DFT results

rhombohedral La$_{2}$ZnNiO$_{6}$ (space group R-3, No. 148) was studied in r2SCAN+U, where its bulk modulus B equals 175 GPa.